First-principles data

| Crystal | Space group | System | Functional | Remark | Result |
|---|---|---|---|---|---|
| ordered SnTe₀.₂Se₀.₈ (100) surface | I4, #79 | top layer half a plane of SnTe, then SnSe | r2SCAN+rVV10 | - | tensile surface stress averaged over directions -0.1 N/m |
| LuY₃O₆ | C2, #5 | chlorine dopant on an oxygen site, site 4c at 0.14 0.38 0.26 | HSE06 | further charges may be stable | transition level above valence band (+1/0) 4.90 eV; transition level below conduction band (+1/0) 0.69 eV |
| cubic K3Sb | Fm-3m | Se on Sb's site, in the growth that favours it most | r2SCAN+rVV10 with HSE06 band edges | - | formation energy with Fermi level at valence band top (charge +1) -0.52 eV; formation energy with Fermi level at valence band top (charge 0) 0.94 eV |
| ordered ZnTe₀.₅Se₀.₅ (110) surface | I-42d, #122 | top layer Zn, then TeSe, from the bulk band edges | HSE06 | - | electron affinity 3.61 eV |
| silver hexafluorotantalate (102) surface | P4₂/mcm, #132 | top layer F, then F and F | r2SCAN | - | surface energy 0.16 J/m² |
| orthorhombic Ru₂Ge₃ (100) surface | - | top layer Ge, then 2 Ru, from the bulk band edges | HSE06 | - | electron affinity 3.72 eV |
| ZnZrNb₂O₈ | P2, #3 | hydrogen interstitial | r2SCAN with HSE06 band edges | - | zero phonon line (hole capture at charge 0) 4.19 eV; relaxation energy (hole capture at charge 0) 0.98 eV; mean phonon energy (hole capture at charge 0) 69 meV; lower bound on the Huang Rhys factor (hole capture at charge 0) 14.2; classical barrier to nonradiative capture (hole capture at charge 0) 2.62 eV; emission peak if radiative (hole capture at charge 0) 3.21 eV |
| Sr₂Al₂O₅ | Ima2, #46 | titanium dopant on an aluminum site, site 4a at 0 0 0.5, in the growth that favours it most | r2SCAN with HSE06 band edges | further charges may be stable | formation energy with Fermi level at valence band top (charge +1) -3.28 eV; formation energy with Fermi level at valence band top (charge 0) 0.14 eV; formation energy with Fermi level at valence band top (charge -1) 4.61 eV |
| zircon-type ZrSiO₄ | I4₁/amd, #141 | interstitial phosphorus (Pᵢ) diffusion, singly negative | HSE06 | - | migration barrier (along [0 0 1]) 0.90 eV |
| stannic pyrophosphate (001) surface | P-1, #2 | top layer O, then PO | r2SCAN | - | surface energy 0.59 J/m² |
| monoclinic hafnium(IV) oxide | P2₁/c, #14 | aluminum dopant on a hafnium site paired with a fluorine dopant on an oxygen site | HSE06 | - | net spin moment (charge +1) 1 μB; net spin moment (charge 0) 0 μB |
| wurtzite cadmium(II) selenide | P6₃mc, #186 | cadmium self-interstitial | DD-RSH-CAM | further charges may be stable | transition level above valence band (+2/+1) 1.83 eV; transition level below conduction band (+2/+1) 0.28 eV; transition level above valence band (+1/0) 2.10 eV; transition level below conduction band (+1/0) 0.00 eV |
| Zn₂(BO₃)(OH) | P2₁, #4 | (10-1) surface, top layer OH, then Zn | r2SCAN | - | outer atoms move out from slab middle (O) -0.73 Å; outer atoms move out from slab middle (H) 0.06 Å |
| NaCrSi₂O₆ (110) surface | C2/c, #15 | top layer O, then CrO, from the bulk band edges | HSE06 | - | ionization potential 7.58 eV |
| wolframite-type manganese(II) molybdate (010) surface | P2/c, #13 | top layer 2 O, then Mn | r2SCAN+U | - | moment within spheres of topmost atoms (Mn) 4.01 μB |
| YIr6Ge3Si | P-6m2 | (10-10) surface, ending in Ir over 2 Ir | r2SCAN | - | work function 5.01 eV |